DFT results

Crystal	Case	Theory	Remark	d(C–Sc) of the new bond in the product [Å]
ScF3(100) at its fivefold site	ligand transfer F* + Si(CH3)4 → CH3* + SiF(CH3)3, which hands CH3 to a top Sc atom (originally bonded to 5 F), 1.62 nm² cell	r²SCAN+rVV10	the product has a lower form	2.17